Simulation summary

hydroxylated monoclinic ZrO2(-111), with 4.5 bridging OH per nm², HfCl4 adsorbed on a full inhibitor layer of butanethiol (bound by BuSH + OH* → C4H9S* + H2O; 3.0 per nm²), 1.33 nm² cell by transition-state theory on optB88-vdW//r²SCAN+rVV10 (remark: not checked against measurements; with estimated vibrations) → Arrhenius activation energy of molecular desorption (250 °C) 2.25 eV, log10 of the rate constant of molecular desorption in s⁻¹ (150 °C) -9.6, log10 of the rate constant of molecular desorption in s⁻¹ (250 °C) -4.4, log10 of the rate constant of molecular desorption in s⁻¹ (350 °C) -1.0
gaseous B(OMe)2⁺, singlet, cation of: dimethoxoboron by ωB97X-D3(BJ) → Hirshfeld charge on the B atom 0.60 e, Hirshfeld charge on each methoxo ligand 0.20 e
dried amorphous SiO2, with strained, exposed Si and 1.4 free OH per nm², Br atom (in Br3Hf; bonded to Hf, and to Si of the surface) of reacted HfBr4 (split into Br3Hf (on O and Si) and Br (on Si)), coverage 0.69 per nm² by r²SCAN ΔSCF on r²SCAN+rVV10 geometries (remark: not checked against measurements; one small patch, and a learned potential made the glass; the surface is metastable, as it has a lower form; other products may be lower) → core-level Br 3d5/2 binding-energy shift (relative to Br bonded to Hf in gaseous HfBr4) -0.30 eV, initial-state part of the Br 3d5/2 shift (relative to Br bonded to Hf in gaseous HfBr4) 0.22 eV, final-state (screening) part of the Br 3d5/2 shift (relative to Br bonded to Hf in gaseous HfBr4) -0.52 eV
clean NiSi(010) (Pnma setting, b the shortest axis), N atom (bonded to N) of intact adsorbed N2, at a coverage of 0.89/nm² by PBEsol ΔSCF on r²SCAN+rVV10 geometries (remark: its lab check passed, but had no case like this; the thin slab distorts; the surface is metastable, as it has a lower form) → core-level N 1s binding energy (from the Fermi level, calibrated to one measured line) 399.53 eV
theta-Al2O3 (C2/m), F on O's site next to N on O's site, in its lowest form at each charge by DFT-HSE06 (remark: its two charges lie on unlike sites or axes; not checked against measurements) → transition level above valence band (+1/0) 1.85 eV, pressure coefficient of the transition level's height above the valence band (+1/0) 1 meV/GPa, pressure coefficient of the transition level's depth below the conduction band (+1/0) 44 meV/GPa
a-In–Ga–Zn–O with cation ratio In:Ga:Zn = 1:3:2, O atom (bonded to 2 Ga and 1 Zn; 3.37 Å from the defect) at interstitial H (charge -1; as H on metal; nearest metals Zn at 1.7 Å, Zn at 1.7 Å, Ga at 2.8 Å, Ga at 3.0 Å and Ga at 3.4 Å) by DFT-r2SCAN (remark: such values missed their lab check; a learned potential made the glass; usually not the lowest form at this charge) → quadrupole coupling C_Q of ¹⁷O 6.21 MHz, field-gradient asymmetry η 0.31
an isolated pair of neutral Be and W atoms, lowest electronic state found, spin-unrestricted by scalar-relativistic LDA (remark: unlike r2SCAN's) → net number of unpaired spins (0.25 Å apart) 2, net number of unpaired spins (0.3 Å apart) 2, net number of unpaired spins (0.35 Å apart) 2, net number of unpaired spins (1.8 Å apart) 4
gas-phase dissociative electron attachment e⁻ + InMe(iBu) → InMe⁻ + iBu by PBE0-D3(BJ)//ωB97X-D3(BJ) (remark: not checked against measurements) → thermochemical threshold energy at 0 K 0.74 eV
a-In-Zn-O (cation ratio In:Zn = 1:3), O atom (bonded to 4 Zn; 3.33 Å from the defect) at an O vacancy holding one H (charge -1; as H on metal; the missing O was bonded to 1 In and 3 Zn; nearest metals Zn at 1.5 Å, Zn at 1.7 Å, Zn at 1.8 Å, Zn at 2.6 Å and Zn at 2.9 Å) by LAK on r²SCAN geometries (remark: such values missed their lab check; a learned potential made the glass; metals trap two of the electrons, and in HSE06 such forms are almost never as stable as charge +1) → quadrupole coupling C_Q of ¹⁷O -1.66 MHz
wolfram (Im-3m, No. 229), freestanding [111]-oriented nanowire, 1.19 nm in diameter,, periodic cell containing 19 atoms by RPBE on rescaled r²SCAN geometries (remark: not checked against measurements) → excess energy over the bulk crystal (0 K) 1.128 eV/atom, excess energy per nominal surface area (0 K) 3.30 J/m²
the reaction CH3* + O* → CH2* + OH* on Rh(111) by optB88-vdW//rev-vdW-DF2 (remark: the same calculation in rev-vdW-DF2 missed its lab check) → activation barrier from the separately adsorbed reactants 1.37 eV
the gas-phase dissociative ionization e⁻ + IrOCl2 → IrOCl⁺ + Cl + 2 e⁻ by ωB97M-V//ωB97X-D3(BJ) (remark: not checked against measurements) → thermochemical threshold energy at 0 K 13.05 eV
the gas-phase ion-pair formation e⁻ + TiCl3(SMe) → TiCl3⁻ + SMe⁺ + e⁻ by PBE0-D3(BJ)//ωB97X-D3(BJ) (remark: not checked against measurements) → thermochemical threshold energy at 0 K 9.70 eV
amorphous InGaZnO4 (a-InGaZnO4), O atom (bonded to 1 In, 1 Ga and 1 Zn; 2.82 Å from the defect) at an O vacancy (charge +2; the missing O was bonded to 2 Ga and 1 Zn; nearest metals Zn at 1.8 Å, Ga at 2.2 Å, Ga at 2.3 Å, Zn at 2.9 Å and Zn at 3.4 Å) by HSE06 on r²SCAN geometries (remark: such values missed their lab check; a learned potential made the glass) → quadrupole coupling C_Q of ¹⁷O 4.42 MHz
one Pt atom on free-standing monolayer 1H-MoS2 with O in place of one S of the upper face by RPBE on r²SCAN+rVV10 geometries (remark: the same calculation in r2SCAN+rVV10 missed its lab check) → binding energy (at its deepest site, against the free atom, positive if bound) 2.16 eV, energy relative to the free atom (at the transition state for passing through) 3.23 eV, energy relative to an adatom on the pristine sheet (at its deepest site) -0.02 eV, energy relative to an adatom on the pristine sheet (at the transition state for passing through) 5.37 eV
the gas-phase dissociation GeF2Br⁺ → GeF2⁺ + Br by ωB97M-V//ωB97X-D3(BJ) (remark: not checked against measurements) → dissociation energy at 0 K 3.29 eV